Simulation summary

When LiSrCuClF₅ (P1) is calculated with TM (remark: doubtful: it includes the strain energy of another functional's geometry), the energy of mixing from LiSrCuF6 and LiSrCuCl6 in the P312 structure is -5.310 meV/atom.